Simulation summary

amorphous Zr75Ba25 oxynitride with 13% N; r2SCAN+rVV10 (remark: a learned potential made the glass); harmonic c_V at 100 K 0.179 kJ/(kg K); harmonic c_V at 150 K 0.263 kJ/(kg K); harmonic c_V at 200 K 0.326 kJ/(kg K); harmonic c_V at 250 K 0.371 kJ/(kg K); harmonic c_V at room temperature 0.403 kJ/(kg K); harmonic c_V at 400 K 0.443 kJ/(kg K)
non-crystalline Sn23.5Zn9.7In4.1O62.8; r2SCAN+rVV10 (remark: a learned potential made the glass); harmonic c_V at 500 K 0.458 kJ/(kg K); harmonic c_V at 600 K 0.472 kJ/(kg K)
non-crystalline Zr38O34.1N27.9; r2SCAN+rVV10 (remark: a learned potential made the glass); harmonic c_V at 500 K 0.507 kJ/(kg K); harmonic c_V at 600 K 0.523 kJ/(kg K)
non-crystalline SiN:H (67 at.% Si, 23 at.% N and 10 at.% H, 2.348 g/cc); r2SCAN+rVV10 (remark: a learned potential made the glass); harmonic c_V at 100 K 0.256 kJ/(kg K); harmonic c_V at 150 K 0.425 kJ/(kg K); harmonic c_V at 200 K 0.562 kJ/(kg K); harmonic c_V at 250 K 0.668 kJ/(kg K); harmonic c_V at room temperature 0.750 kJ/(kg K); harmonic c_V at 400 K 0.863 kJ/(kg K)
non-crystalline SiB1.958N1.208 (2.443 g/cc); r2SCAN+rVV10 (remark: a learned potential made the glass); harmonic c_V at 500 K 1.18 kJ/(kg K); harmonic c_V at 600 K 1.27 kJ/(kg K)
amorphous Ge21Sn6Te38Se35; r2SCAN+rVV10 (remark: a learned potential made the glass); harmonic c_V at 100 K 0.189 kJ/(kg K); harmonic c_V at 150 K 0.218 kJ/(kg K); harmonic c_V at 200 K 0.232 kJ/(kg K); harmonic c_V at 250 K 0.239 kJ/(kg K); harmonic c_V at room temperature 0.243 kJ/(kg K); harmonic c_V at 400 K 0.247 kJ/(kg K)
non-crystalline La18Nb6.8Si6.1Bi5O64; r2SCAN+rVV10 (remark: a learned potential made the glass); harmonic c_V at 100 K 0.174 kJ/(kg K); harmonic c_V at 150 K 0.244 kJ/(kg K); harmonic c_V at 200 K 0.294 kJ/(kg K); harmonic c_V at 250 K 0.331 kJ/(kg K); harmonic c_V at room temperature 0.358 kJ/(kg K); harmonic c_V at 400 K 0.394 kJ/(kg K)
amorphous In₂O₃-SnO₂-ZnO (molar ratio 20.5:41:38.6); r2SCAN+rVV10 (remark: a learned potential made the glass); harmonic c_V at 100 K 0.176 kJ/(kg K); harmonic c_V at 150 K 0.255 kJ/(kg K); harmonic c_V at 200 K 0.317 kJ/(kg K); harmonic c_V at 250 K 0.361 kJ/(kg K); harmonic c_V at room temperature 0.393 kJ/(kg K); harmonic c_V at 400 K 0.433 kJ/(kg K)
a-FeCoB (atomic ratio Fe:Co:B = 53:14:33); r2SCAN (remark: a learned potential made the glass); harmonic c_V at 500 K 0.554 kJ/(kg K); harmonic c_V at 600 K 0.567 kJ/(kg K)
non-crystalline La34.4Ti4.7O60.9; r2SCAN+rVV10 (remark: a learned potential made the glass); harmonic c_V at 100 K 0.182 kJ/(kg K); harmonic c_V at 150 K 0.253 kJ/(kg K); harmonic c_V at 200 K 0.301 kJ/(kg K); harmonic c_V at 250 K 0.331 kJ/(kg K); harmonic c_V at room temperature 0.352 kJ/(kg K); harmonic c_V at 400 K 0.377 kJ/(kg K)
non-crystalline GeTe6; r2SCAN+rVV10 (remark: a learned potential made the glass); harmonic c_V at 100 K 0.172 kJ/(kg K); harmonic c_V at 150 K 0.190 kJ/(kg K); harmonic c_V at 200 K 0.197 kJ/(kg K); harmonic c_V at 250 K 0.201 kJ/(kg K); harmonic c_V at room temperature 0.203 kJ/(kg K); harmonic c_V at 400 K 0.205 kJ/(kg K)
a-ZrCu (atomic ratio Zr:Cu = 54:46); r2SCAN (remark: a learned potential made the glass); harmonic c_V at 100 K 0.223 kJ/(kg K); harmonic c_V at 150 K 0.268 kJ/(kg K); harmonic c_V at 200 K 0.288 kJ/(kg K); harmonic c_V at 250 K 0.298 kJ/(kg K); harmonic c_V at room temperature 0.304 kJ/(kg K); harmonic c_V at 400 K 0.310 kJ/(kg K)
amorphous Si79Li21 oxide; r2SCAN+rVV10 (remark: a learned potential made the glass); harmonic c_V at 500 K 1.05 kJ/(kg K); harmonic c_V at 600 K 1.12 kJ/(kg K)
amorphous Co₆₄Fe₁₂Zr₉B₁₅ (at.%); r2SCAN (remark: a learned potential made the glass); harmonic c_V at 100 K 0.227 kJ/(kg K); harmonic c_V at 150 K 0.312 kJ/(kg K); harmonic c_V at 200 K 0.360 kJ/(kg K); harmonic c_V at 250 K 0.389 kJ/(kg K); harmonic c_V at room temperature 0.407 kJ/(kg K); harmonic c_V at 400 K 0.428 kJ/(kg K)
non-crystalline In27.7Sn10.2O62; r2SCAN+rVV10 (remark: a learned potential made the glass); harmonic c_V at 500 K 0.420 kJ/(kg K); harmonic c_V at 600 K 0.432 kJ/(kg K)
non-crystalline In26.5W6Mg4.9O62.6; r2SCAN+rVV10 (remark: a learned potential made the glass); harmonic c_V at 500 K 0.426 kJ/(kg K); harmonic c_V at 600 K 0.439 kJ/(kg K)